With r2SCAN+rVV10, we obtain for the band of the bend of SiH bonded to three Si (2 modes per cell) at the reacting site after the step Si2H6(g) → Si2H5* + H* (at neighbouring atoms of two dimers in one row (bare Si and bare Ge)) on adsorbate-free Si(001)-(2x1) (simulation cell of 2.4 nm²) (remark: not checked against measurements; this method's intensities are noisy on Si and Ge, and weak ones by twofold or more; the product may have lower forms) an integrated IR absorption intensity per cell, polarised along the surface normal of 0.0 km/mol. With r2SCAN+rVV10, we obtain for the band of the wag of CH2 bonded to C and Si (mixed with the rock of CH3 bonded to C; one mode per cell) at the reacting site after the step O-H* + Si(nPr)(OMe)3 → O-Si(nPr)(OMe)2* + MeOH on amorphous SiO2 slab bearing 4.1 OH per square nanometer of surface (simulation cell of 1.5 nm²) (remark: not checked against measurements; one small patch, and a learned potential made the glass; the product may have lower forms) an integrated IR absorption intensity per cell, polarised along the surface normal of 27 km/mol.